{"compound": "rhombohedral WTiC₂", "space_group": "R3̄m", "system": "(112̄0) facet, slab thickness = 4.5 Å", "method": "revPBE", "density of states within about 0.2 eV of the Fermi energy [states/eV per atom]": 0.468}
{"compound": "Si3C", "space_group": "R3m", "system": "(11-20) surface, 13.2 Å film", "method": "DFT (PBEsol)", "density of states within about 0.2 eV of the Fermi energy [states/eV per atom]": 0.251}
{"compound": "dhcp Co", "space_group": "P63/mmc", "system": "(0001) surface, 6.0 Å film", "method": "DFT (PBE)", "density of states within about 0.2 eV of the Fermi energy [states/eV per atom]": 1.275, "spin polarisation near the Fermi level [%]": -77.95, "maximum local spin moment [Bohr magnetons]": 1.761}
{"compound": "monoclinic CoMo₂S₄", "space_group": "C2/m", "method": "DFT (PBEsol)", "density of states within about 0.2 eV of the Fermi energy [states/eV per atom]": 0.518}